Au2B [P63/mmc] by LDA → volume 14 Å³ per atom
TaN [P63/mmc] by BEEF-vdW → electronic DOS in a window of about ±0.4 eV centered on the Fermi energy 0.181 states/eV per atom
C2H3AuClN [P21/m] by PET-OMAD-S (machine-learned potential) (remark: doubtful: it includes the strain energy of another functional's geometry) → E_form -0.1 eV/atom
Sb2S2Te [R-3m], (0001) plane strained biaxially by +1.5% by r2SCAN+D4 → volume 27 Å³ per atom
Al2Cd3MgCa6 [I4mm] by HSE06 → E_form -0.2 eV/atom
Al3Te2Se [C2/m] by r2SCAN → mean bond length at the Se site for 6-fold coordination 2.793 angstrom
Mo2WNb [P4/mmm] by LDA → electronic DOS in a window of about ±0.2 eV centered on the Fermi energy 0.492 states/eV per atom, avg. Fermi velocity vF 7.170 10⁵ m/s
Fe2V [I4/mmm] by LDA (remark: doubtful) → electronic DOS in a window of about ±0.2 eV centered on the Fermi energy 0.757 states/eV per atom, avg. Fermi velocity vF 3.260 10⁵ m/s, near-EF spin polarization 9.04 %, max. atomic spin moment ms 1.975 μ_B
GdAsO4 [I41/amd], +2.25% shear strain between [110] and [001] by PBE0 → max. atomic spin moment ms 6.946 μ_B, elastic strain energy 1.254 meV/atom, shear stress component 1.313 GPa
Mo2NbTa3C6 [P3m1] by PBEsol → electronic DOS in a window of about ±0.4 eV centered on the Fermi energy 0.404 states/eV per atom, Voigt–Reuss–Hill shear modulus 211.9 GPa, isotropic Young's modulus in the Voigt–Reuss–Hill (VRH) scheme 527.3 GPa, C11 607.1 GPa, C12 189.0 GPa, C13 234.8 GPa
Al2Zn3O6 [R3m] by PBEsol (remark: without LO-TO splitting) → highest phonon wavenumber at q = 0 (without LO–TO splitting) 725 cm⁻¹
Co7Ir [Fm-3m], in the IrRh7 lattice by HSE06 → wavenumber of the lowest-lying optical phonon at the Brillouin zone centre (negative if imaginary) 59.19 cm⁻¹